Q: What does r2SCAN meta-GGA give for the AlFe4Si3 (112) surface [P4/mmm] (spin polarization neglected)?
A: The surface formation energy is 2.41 J/m².